We ran r²SCAN on the (100) surface of CaAl2O4 in P21/c and found that its VBM depth below vacuum is 5.0 eV.
We ran r²SCAN on the (100) surface of HB3O5 in P21 and found that its VBM depth below vacuum is 8.8 eV.
We ran r²SCAN on a (101) slab of tetragonal Be2CO4 in I-42d, No. 122 and found that its VBM depth below vacuum is 5.5 eV.
When a (001) slab of tetragonal CsCuGeS4 in P42/mnm, No. 136 is calculated with r²SCAN, the VBM depth below vacuum is 4.7 eV.
We ran r²SCAN on a (110) slab of orthorhombic ZrO2 in Cmcm, No. 63 and found that its VBM depth below vacuum is 8.4 eV.
We ran r2SCAN+rVV10 on a (22-1) slab of monoclinic Na(H2S)(SeH) in C2/m, No. 12 and found that its VBM depth below vacuum is 5.7 eV.
When a (001) slab of orthorhombic Ge3N4 in Cmcm, No. 63 is calculated with r²SCAN, the VBM depth below vacuum is 6.2 eV.
When a (110) slab of monoclinic GeTcO4 in P2/c, No. 13 is calculated with r²SCAN, the VBM depth below vacuum is 6.6 eV.
We ran r²SCAN on a (100) slab of cubic Ba2SrWO6 in Fm-3m, No. 225 and found that its VBM depth below vacuum is 3.8 eV.
When a (0001) slab of trigonal KNa2Sb in P-3m1, No. 164 is calculated with r²SCAN, the VBM depth below vacuum is 1.9 eV.
We ran r²SCAN on a (001) slab of orthorhombic Cs3Na2SiP3 in Cmce, No. 64 and found that its VBM depth below vacuum is 1.3 eV.
We ran r²SCAN on the (100) surface of ThSiO4 in I41/amd and found that its VBM depth below vacuum is 7.1 eV.
When a (100) slab of tetragonal LaTaN2S in P4mm, No. 99 is calculated with r2SCAN+D4, the VBM depth below vacuum is 5.2 eV.
When the (0001) surface of RbCr3O8 in P-3 is calculated with r²SCAN, the VBM depth below vacuum is 5.0 eV.
We ran r²SCAN on a (01-12) slab of rhombohedral B3O3N in R32, No. 155 and found that its VBM depth below vacuum is 6.6 eV.
We ran r²SCAN on the (210) surface of GeSiH2 in P213 and found that its VBM depth below vacuum is 5.0 eV.
When a (010) slab of triclinic K2Hg(TeO3)2 in P-1, No. 2 is calculated with r²SCAN, the VBM depth below vacuum is 5.4 eV.
When a (100) slab of tetragonal BaClF5 in I4/mcm, No. 140 is calculated with r²SCAN, the VBM depth below vacuum is 6.7 eV.
When a (001) slab of monoclinic VSBr in P21/m, No. 11 is calculated with r2SCAN+rVV10, the VBM depth below vacuum is 5.8 eV.
When a (0001) slab of rhombohedral Sb2SiTe4 in R-3m, No. 166 is calculated with r2SCAN+rVV10, the VBM depth below vacuum is 4.8 eV.
We ran r2SCAN+rVV10 on a (001) slab of tetragonal As2O3 in P-421c, No. 114 and found that its VBM depth below vacuum is 6.4 eV.
When the (010) surface of Cs2CaTe2 in Ibam is calculated with r2SCAN+rVV10, the VBM depth below vacuum is 3.9 eV.
When the (11-20) surface of CsCN in R3m is calculated with r²SCAN, the VBM depth below vacuum is 6.0 eV.
We ran r²SCAN on a (10-1) slab of monoclinic AlPO4 in P21/c, No. 14 and found that its VBM depth below vacuum is 8.6 eV.
We ran r²SCAN on the (010) surface of Fe2GeO5 in Pbam and found that its VBM depth below vacuum is 6.9 eV.
When a (111) slab of bixbyite In2O3 in Ia-3, No. 206 is calculated with r²SCAN, the VBM depth below vacuum is 6.4 eV. In experiments on In2O3 (Ia-3), the ionisation energy is 8.15 eV.
We ran r²SCAN on the (001) surface of LiAl(SeO4)2 in C2/m and found that its VBM depth below vacuum is 7.5 eV.
When the (100) surface of Sc2S3 in Fddd is calculated with r2SCAN+rVV10, the VBM depth below vacuum is 5.8 eV.
When a (101) slab of tetragonal RbBaHgSb in P4/nmm, No. 129 is calculated with r²SCAN, the VBM depth below vacuum is 2.9 eV.
When a (001) slab of tetragonal KGa2SbSe2 in P-4m2, No. 115 is calculated with r2SCAN+rVV10, the VBM depth below vacuum is 2.2 eV.
When a (001) slab of tetragonal SrCa2Fe2O5Cl2 in I4/mmm, No. 139 is calculated with r²SCAN, the VBM depth below vacuum is 5.9 eV.
When a (10-12) slab of trigonal Ca2VO3 in P-3m1, No. 164 is calculated with r2SCAN+U, the VBM depth below vacuum is 2.0 eV.